Simulation summary

hexagonal titanium silver antimonide Ti5AgSb3 [P6_3/mcm]
functional: DFT-r2SCAN
product of resistivity and electron mean free path along the least favourable axis: 37.9 ×10⁻¹⁶ Ω m²
transport spin polarization: -15 %

rhombohedral calcium platinum antimonide Ca2Pt3Sb [R-3m]
functional: DFT-r2SCAN
product of resistivity and electron mean free path along the least favourable axis: 20.5 ×10⁻¹⁶ Ω m²